First-principles data

At the rVV10 level, Cuᵢ× in NbMo₃SSe₇ (space group P3m1, trigonal) (cell size N_atoms = 36) shows a mean density of states in a window of roughly ±0.4 eV centred on EF of 0.317 states/eV per atom.

At the GAM level, Mo substituting for Au in Nb3Au (space group Pm-3n) (1 in 8) shows a mean density of states in a window of roughly ±0.4 eV centred on EF of 1.113 states/eV per atom.

According to PBEsol, Ag_Pt in Pt₂CuIn₄ (space group R-3m, rhombohedral) (1 out of 8) has a mean density of states in a window of roughly ±0.4 eV centred on EF of 0.430 states/eV per atom.

At the vdW-DF2 level, Pt_Pd× in Ti₂Pt₃Pd₃ (space group P6₃/mmc, hexagonal) (cell size N_atoms = 48) shows a mean density of states in a window of roughly ±0.4 eV centred on EF of 0.477 states/eV per atom.

At the r2SCAN+rVV10 level, Zn_Ni (next to 4 Fe, 6 Ni and 2 Pd) in Fe₂Pt₂PdNi₃ (space group P4mm, tetragonal) (1 out of 12) shows a mean density of states in a window of roughly ±0.4 eV centred on EF of 0.656 states/eV per atom, an electron spin polarization in an energy window around EF of -53.02 %, a net μ_spin per cell of 38.81 μ_B and a maximum site-projected spin moment of 3.461 μ_B.

According to PBEsol, Y3Ag2PdSi2Ge (space group Amm2) has a mean density of states in a window of roughly ±0.4 eV centred on EF of 0.411 states/eV per atom and an enthalpy of mixing ΔH_mix from the P-62m end members Y₃Ag₃Si₂Ge and Y₃Pd₃Si₂Ge of 3.374 meV/atom.

According to r2SCAN, Zr_Nb in TiNbCo₄Al₂ (space group P-4m2, tetragonal) (1 out of 4) has a mean density of states in a window of roughly ±0.4 eV centred on EF of 0.744 states/eV per atom.

According to HSE06, V_Te× in Pd₅Ag₂Te (space group I4mm, tetragonal) (cell size N_atoms = 32) has a mean density of states in a window of roughly ±0.4 eV centred on EF of 0.347 states/eV per atom.

At the PBEsol level, V_Ir× (6-fold site) in MgIr₂ (space group P6₃/mmc, hexagonal) (cell size N_atoms = 36) shows a mean density of states in a window of roughly ±0.4 eV centred on EF of 0.784 states/eV per atom.

According to HSE06, vanadium replacing tungsten in WP₂ (space group C2/m, monoclinic) (25% V substitution) has a mean density of states in a window of roughly ±0.4 eV centred on EF of 0.306 states/eV per atom.

At the HISS level, Zr₂PtSi₂ (space group Immm, orthorhombic) shows a mean density of states in a window of roughly ±0.4 eV centred on EF of 0.395 states/eV per atom.

At the PBEsol level, Gaᵢ× in Mg₁₄CrGa (space group P-6m2, hexagonal) (cell size N_atoms = 32) shows a mean density of states in a window of roughly ±0.4 eV centred on EF of 0.423 states/eV per atom and an electron spin polarization in an energy window around EF of -7.80 %.